Computed values

formula & case & functional & remark & peak energy of the O K-edge absorption (5th of 5 peaks) [eV] \\
\hline
amorphous phase of In-Ga-Zn-O with 2:1:2 cation stoichiometry & O atom (neighbours Ga at 1.89 Å (which has 5 O), Zn at 1.90 Å (4 O), Zn at 1.91 Å (5 O); 3.95 Å from the defect) at an O vacancy (charge 0; the missing O was bonded to 1 In and 3 Zn; nearest metals Zn at 1.5 Å, In at 1.9 Å, Zn at 2.3 Å, Zn at 2.5 Å and Zn at 3.7 Å), broadening of 1 eV, energy axis shifted so the ZnO peak matches experiment & r2SCAN with half a core hole & such values missed their lab check; a learned potential made the glass & 546.4 \\
a-InZnO (In:Zn = 1:2) & O atom (neighbours Zn at 1.93 Å (which has 4 O), Zn at 1.93 Å (4 O), Zn at 1.94 Å (4 O), In at 2.22 Å (6 O)), quenched sample no. 3, free of defects, convolved with a 1 eV broadening function, energies calibrated on the observed peak of ZnO & LAK with a full core hole on r2SCAN geometries & such values missed their lab check; a learned potential made the glass & 544.0 \\
amorphous In-Zn oxide (In:Zn = 2:1) & O atom (neighbours Zn at 1.97 Å (which has 4 O), In at 2.11 Å (4 O), In at 2.17 Å (6 O); 2.33 Å from the defect) at an O vacancy (charge +2; the missing O was bonded to 3 In and 1 Zn; nearest metals In at 2.1 Å, In at 2.2 Å, Zn at 2.3 Å, In at 2.7 Å and Zn at 3.2 Å), 1 eV broadening, energy scale calibrated to ZnO's measured peak & r2SCAN with a full core hole & such values missed their lab check; a learned potential made the glass; includes a lasting rearrangement of the glass & 544.4 \\
a-InGaO (In:Ga = 1:2) & O atom (neighbours Ga at 1.91 Å (which has 5 O), Ga at 2.00 Å (5 O), In at 2.10 Å (5 O)), quenched sample no. 3, free of defects, convolved with a 1 eV broadening function, energies calibrated on the observed peak of ZnO & LAK with a full core hole on r2SCAN geometries & such values missed their lab check; a learned potential made the glass & 545.4 \\
amorphous InGaZnO4 cooled from the melt at 270 K/ps & O atom (neighbours Ga at 1.88 Å (which has 5 O), In at 2.01 Å (5 O), In at 2.09 Å (6 O)), defect-free, quenched sample 8, rearranged to a lower-energy structure, broadened by 1 eV, energy axis aligned to the experimental ZnO peak & r2SCAN with half a core hole & such values missed their lab check; a learned potential made the glass & 544.9 \\